{"compound": "hafnium nickel arsenide Hf3Ni4As4", "space_group": "I-42m", "method": "DFT-r2SCAN", "ΔE_hull [meV/atom]": 31, "E_coh [eV/atom]": 5.23, "theoretical density [g/cm³]": 9.43, "SOC-corrected formation energy [eV/atom]": -0.762}
{"compound": "intermetallic Sr2Pd3Sn2", "space_group": "C2/m", "method": "DFT-r2SCAN", "partial DOS of Sr 4d states at EF per eV and Sr atom": 0.21, "partial DOS of Pd 4d states at EF per eV and Pd atom": 0.17, "partial DOS of Sn 5s states at EF per eV and Sn atom": 0.016, "partial DOS of Sn 5p states at EF per eV and Sn atom": 0.45}
{"compound": "C10H11ClO2", "space_group": "P-1", "method": "r2SCAN+rVV10", "E(VB) − E(VB−1) [eV]": 0.00}
{"compound": "Mn2FeSi", "space_group": "Pmmm", "method": "DFT-r2SCAN", "nearest-neighbour bond length d(Mn–Fe) [Å]": 2.53, "nearest-neighbour bond length d(Mn–Si) [Å]": 2.53}
{"compound": "B2 Ca1 H13 N3", "space_group": "P2_1/c", "method": "r2SCAN+rVV10", "elastic stiffness C11 [GPa]": 29.2, "elastic stiffness C12 [GPa]": 10.9, "elastic stiffness C13 [GPa]": 13.3, "elastic stiffness C22 [GPa]": 21.3, "elastic stiffness C23 [GPa]": 10.9, "elastic stiffness C33 [GPa]": 31.9}
{"compound": "K3ScTe3", "space_group": "C2/m", "method": "r2SCAN+rVV10 shifted to the HSE06 gap", "589 nm refractive index for polarization 32° off the c-axis": 2.12, "refractive index n along [010] at λ = 589 nm": 2.25, "refractive index for 589 nm light polarised at an angle of 42° to the a-axis": 2.27}
{"compound": "Ba3 Mg2 O12 Sr1 Te2", "space_group": "R3m", "method": "DFT-r2SCAN", "elastic stiffness C11 [GPa]": 250, "elastic stiffness C12 [GPa]": 74.2, "elastic stiffness C13 [GPa]": 60.5, "elastic stiffness C33 [GPa]": 263, "elastic stiffness C44 [GPa]": 74.2, "elastic stiffness C14 [GPa]": -18.7}
{"compound": "BaMgPd", "space_group": "Cmcm", "method": "r2SCAN+rVV10", "nearest-neighbour bond length d(Mg–Pd) [Å]": 2.69, "nearest-neighbour bond length d(Ba–Pd) [Å]": 3.33}
{"compound": "NbNi2TeSe", "space_group": "Pnma", "method": "r2SCAN+rVV10", "mean Bader atomic volume of nickel [Å³]": 12.3, "mean Bader atomic volume of niobium [Å³]": 13.4, "mean Bader atomic volume of tellurium [Å³]": 28.4, "mean Bader atomic volume of selenium [Å³]": 26.1}
{"compound": "barium zinc tin oxide BaZn3Sn4O12", "space_group": "Im-3", "method": "DFT-r2SCAN", "nearest-neighbour bond length d(Zn–O) [Å]": 2.04, "nearest-neighbour bond length d(Sn–O) [Å]": 2.07, "nearest-neighbour bond length d(Ba–O) [Å]": 2.80}
{"compound": "rubidium lanthanum cerium sulfide Rb3LaCe2S6", "space_group": "C2/m", "method": "r2SCAN+rVV10", "absolute difference between majority- and minority-spin VBM energies [eV]": 2.07, "opposite-spin CBM relative to the overall CBM [eV]": 0.10}
{"compound": "intermetallic Eu3Ag2", "space_group": "P4/mbm", "method": "DFT-r2SCAN", "partial DOS of Eu 5d states at EF per eV and Eu atom": 0.90, "partial DOS of Eu 4f states at EF per eV and Eu atom": 0.18, "partial DOS of Ag 4d states at EF per eV and Ag atom": 0.032}
{"compound": "Cu2 Ge1 O3", "space_group": "Imm2", "method": "DFT-r2SCAN", "ε2 at 0.5 eV excluding the intraband (Drude) term": 2.0, "ε2 at 0.75 eV excluding the intraband (Drude) term": 1.5, "ε2 at 1 eV excluding the intraband (Drude) term": 1.3, "ε2 at 1.25 eV excluding the intraband (Drude) term": 1.3, "ε2 at 1.5 eV excluding the intraband (Drude) term": 1.4, "ε2 at 2 eV excluding the intraband (Drude) term": 1.6}
{"compound": "intermetallic ZrIrCuSn", "space_group": "F-43m", "method": "DFT-r2SCAN", "Sn 5s orbital occupancy per atom": 1.3, "occupied Sn 5s band center relative to the valence band maximum [eV]": -8.74, "Sn 5p orbital occupancy per atom": 3.1, "occupied Sn 5p band center relative to the valence band maximum [eV]": -4.00}
{"compound": "lanthanum zinc telluride La5ZnTe4", "space_group": "I4/m", "method": "r2SCAN+rVV10", "partial DOS of La 5d states at EF per eV and La atom": 0.66, "partial DOS of La 4f states at EF per eV and La atom": 0.11, "partial DOS of Zn 3d states at EF per eV and Zn atom": 0.008, "partial DOS of Te 5s states at EF per eV and Te atom": 0.006, "partial DOS of Te 5p states at EF per eV and Te atom": 0.071}
{"compound": "yttrium cobalt iridium silicide YCoIrSi2", "space_group": "I-4m2", "method": "DFT-r2SCAN", "shear modulus μ [GPa]": 108, "tensile modulus [GPa]": 268, "Poisson coefficient": 0.24, "theoretical density [g/cm³]": 8.49, "bulk modulus [GPa]": 171, "universal anisotropy index A^U": 0.11}
{"compound": "SrSnO3 (strontium tin oxide)", "space_group": "C2/c", "method": "DFT-r2SCAN", "electron effective mass mn* (density of states) [m0]": 0.40, "NC (300 K) [cm⁻³]": 6.5e+18, "energy difference between the first and second conduction bands [eV]": 2.17, "hole effective mass mh* [m0]": 8.1, "hole DOS effective mass [m0]": 11, "valence-band effective DOS at 300 K [cm⁻³]": 9e+20}
{"compound": "sodium terbium yttrium telluride Na4TbY3Te8", "space_group": "R-3m", "method": "DFT-HSE06", "remark": "4f levels left out", "theoretical band gap including spin-orbit coupling [eV]": 1.51}
{"compound": "intermetallic PtAg2Au6", "space_group": "C2/m", "method": "DFT-r2SCAN", "ε2 at 0.5 eV excluding the intraband (Drude) term": 67, "ε2 at 0.75 eV excluding the intraband (Drude) term": 29, "ε2 at 1 eV excluding the intraband (Drude) term": 14, "ε2 at 1.25 eV excluding the intraband (Drude) term": 11, "ε2 at 1.5 eV excluding the intraband (Drude) term": 11, "ε2 at 2 eV excluding the intraband (Drude) term": 9.6}
{"compound": "K1 Sb1 Se1 Te1", "space_group": "P3m1", "method": "r2SCAN+rVV10", "conduction-band effective mass [m0]": 0.18}
{"compound": "silver chromium hafnium selenide AgCrHfSe4", "space_group": "Imma", "method": "DFT-r2SCAN", "volume dependence of the magnetic moment, ∂ln m/∂ln V": 0.53, "bulk modulus [GPa]": 68.8}
{"compound": "Y2Au3Ga4Al", "space_group": "P-4m2", "method": "DFT-r2SCAN", "Y-site Vzz [×10²¹ V/m²]": 5.24, "EFG asymmetry parameter η at the Y site": 0.14, "Al-site Vzz [×10²¹ V/m²]": -1.50, "EFG asymmetry parameter η at the Al site": 0.00, "unsigned quadrupole coupling constant (QCC) of Al [MHz]": 5.33, "highest Al NQR frequency [MHz]": 1.60}
{"compound": "HfPd4Au4", "space_group": "I4/mmm", "method": "DFT-r2SCAN", "bulk elastic modulus [GPa]": 169}
{"compound": "strontium cobalt nitride Sr8Co3N8", "space_group": "C2/m", "method": "DFT-r2SCAN", "theoretical energy band gap [eV]": 0.10}